Calculated properties

Calculations on a C atom (in C4H9S; bonded to 2 H and 2 C; one of 2 alike) of reacted BuSH (split into C4H9S (on Ru) and H (on Ru)) on clean (0001) surface of ruthenium (surface coverage 0.99 nm⁻²) with r2SCAN on r2SCAN+rVV10 geometries (remark: other products may be lower) yield a ground-state Bader charge of C of 0.03 e, a final-state partial charge on C from Bader analysis, including the charge of the core hole of -1.08 e, a gain in QTAIM electron population of the adsorbate due to the core hole (exaggerates the charge transfer) of 0.44 and a full span of initial-state C 1s XPS shifts within the set of like atoms (highest − lowest) of 0.17 eV. With r2SCAN on r2SCAN+rVV10 geometries, we obtain for a C atom (bonded to 3 H and O) of intact adsorbed Hf(MeCp)2Me(OMe) on surface-hydroxylated m-HfO2(-111) (2.3 OH_t and 2.3 OH_br per nm²) (surface coverage 0.76 nm⁻²) a ground-state Bader charge of C of 0.51 e, a final-state partial charge on C from Bader analysis, including the charge of the core hole of -0.58 e and a gain in QTAIM electron population of the adsorbate due to the core hole (exaggerates the charge transfer) of 0.14.